First-principles data

crystal, system, method, remark, result
bare RuAl(110) surface, "C atom (in C10H9Co2O4; bonded to 2 C and 2 Co) of reacted dicobalt hexacarbonyl tert-butylacetylene (split into C10H9Co2O4 (on Al and Ru), 2 × CO (on Ru) and H (on Ru)), adsorbate coverage of 1.00 per nm²", r²SCAN ΔSCF on r²SCAN+rVV10 geometries, not checked against measurements; other products may be lower, "core-level C 1s binding-energy shift (relative to C bonded to 2 C and 2 Co in gaseous CCTBA, after adding the adsorbate-free surface's work function) -2.18 eV; initial-state part of the C 1s shift (relative to C bonded to 2 C and 2 Co in gaseous CCTBA, after adding the adsorbate-free surface's work function) 0.12 eV; final-state (screening) part of the C 1s shift (relative to C bonded to 2 C and 2 Co in gaseous CCTBA, after adding the adsorbate-free surface's work function) -2.30 eV"
(0001) surface of ruthenium with every fcc hollow occupied by one hydrogen atom, "C atom (in C6H12; bonded to 3 H and C; one of 2 alike) of reacted 3-hexyne (turned into C6H11 (with H from the slab, on H and Ru)), adsorbate coverage of 0.99 per nm²", RPBE ΔSCF on r²SCAN+rVV10 geometries, not checked against measurements; other products may be lower, "core-level C 1s binding-energy shift (relative to C bonded to 3 H and C in gaseous hexyne, after adding the adsorbate-free surface's work function) -1.38 eV"
α-cristobalite SiO2(101) with 4.9 single silanols per nm², "C atom (in a molecule with no bond to the surface; bonded to H and 2 C; one of 3 alike) of intact adsorbed pyridine, coverage 0.61 per nm²", PBEsol ΔSCF on r²SCAN+rVV10 geometries, not checked against measurements, "core-level C 1s binding-energy shift (relative to C bonded to H and 2 C in gaseous pyridine, 1.39 and 1.39 Å from its heavy neighbours) 0.04 eV"
SiO2/4H-SiC(1-100) interface, C atom (bonded to 1 H at 1.10 Å and 3 Si at 1.87 to 1.88 Å; 0.2 Å into the 4H-SiC from the interface) in a stack, PBEsol ΔSCF on HSE06 geometries, atoms' shifts narrowly missed their lab check; one small model of the interface, ΔBE(C 1s) vs. the 4H-SiC interior mean 0.18 eV; C 1s core-level shift in the initial-state approximation with respect to the average line inside the 4H-SiC -0.27 eV; final-state (relaxation) component of the C 1s chemical shift referenced to the mean peak position inside the 4H-SiC 0.45 eV
bare Mo(110) surface, "C atom (in C2H4; bonded to 2 H and C, and to 3 Mo of the surface) of the adsorbed product of the step Et* → CH2=CH2* + H* (earlier: Et is adsorbed alone), adsorbate coverage of 0.89 per nm²", PBEsol ΔSCF on r²SCAN+rVV10 geometries, not checked against measurements; the product may have lower forms, "C 1s CLS (reference: C bonded to 3 H and C in C2H6 gas, adsorbate-free surface WF added) -1.52 eV"
4H-SiC, "point defect Si_{i}, 4H polytype, charge 0, on the Si site with 4 C at 1.89 to 1.90 Å, atom: C with 5 Si at 1.89 to 2.03 Å, 1.9 Å from the defect", r²SCAN ΔSCF, such values missed their lab check, "C 1s XPS chemical shift vs. the equivalent site in the defect-free crystal 0.85 eV; C 1s core-level shift with respect to the site-averaged pristine bulk value 0.88 eV; C 1s BE shift due to initial-state effects, relative to the same lattice site in the pristine bulk 1.13 eV; final-state relaxation contribution to the C 1s BE shift from the perfect-lattice value at the same site -0.28 eV"
bare NiAl(110), "C atom (in CO; bonded to O, and to Ni of the surface) of reacted Cr(CO)6 (split into C5CrO5 (on Al and Ni) and CO (on Ni)), coverage 1.08 per nm²", RPBE ΔSCF on r²SCAN+rVV10 geometries, not checked against measurements; other products may be lower, "carbon 1s binding energy plus the work function of the adsorbate-free surface, relative to the 1s binding energy of carbon bonded to oxygen and chromium in Cr(CO)6 vapor -2.64 eV"
clean surface of InGaZnO4 in the amorphous phase, "C atom (bonded to 3 H and Al; C-Al 1.95 Å) of intact adsorbed AlMe3, adsorbate coverage of 0.86 per nm²", PBEsol ΔSCF on r²SCAN+rVV10 geometries, "not checked against measurements; one small patch, and a learned potential made the glass; at best metastable, as a reacted form is lower", C 1s BE shift from the vapor-phase AlMe3 value for C with bonds to 3 H and Al -0.52 eV